First-principles data

compound  space group  system  method  remark  result
orthorhombic La<sub>3</sub>Cu  Pnma, orthorhombic  (100) slab, 10.5 Å film  WC  -  WF 2.19 eV
tolbachite (CuCl2)  C2/m  sheet, 1 layer  r2SCAN+D3(BJ)  -  mean NN distance 2.278 Å; thickness excluding van der Waals radii 2.736 Å; a 3.296 Å; lattice parameter b 6.746 Å
Au<sub>3</sub>Ag<sub>6</sub>In<sub>2</sub>  -  (001)-oriented film, about 10 Å thick (on the ordered crystal's own axes), with Co for the outermost Ag  r2SCAN  -  average DOS within approximately ±0.2 eV of the Fermi level 0.259 states/eV per atom; spin polarisation in the vicinity of the Fermi level -2.97 %; max. atomic spin moment m<sub>s</sub> 1.920 μ_B
velikite (Cu<sub>2</sub>HgSnS<sub>4</sub>)  -  Au<sub>Hg</sub> center, 1 in 4  HSE06  doubtful: it includes the strain energy of another functional's geometry  ΔE<sub>sub</sub> 1.25 eV
tetragonal Pd<sub>2</sub>Ni  I4/mmm, tetragonal  H<sub>i</sub><sup>0</sup> center, 27-atom cell  r2SCAN+rVV10  doubtful: the cells may be in different spin or electronic states, so their differences needn't come from the stated change  average DOS within approximately ±0.4 eV of the Fermi level 0.833 states/eV per atom; spin polarisation in the vicinity of the Fermi level -59.36 %; max. atomic spin moment m<sub>s</sub> 1.128 μ_B
tetragonal Hf<sub>2</sub>ZrC<sub>3</sub>  I4/mmm, tetragonal  -  HSE06  -  calculated energy gap 0.00 eV
HfTaSe  P4/nmm  sheet, 1 layer  r2SCAN+D3(BJ)  doubtful  average DOS within approximately ±0.2 eV of the Fermi level 0.609 states/eV per atom
trigonal HgZn<sub>2</sub>S<sub>2</sub>Se  P3m1, trigonal  (11-20) slab, 7.9 Å film  LDA  -  CBM depth below vacuum 4.38 eV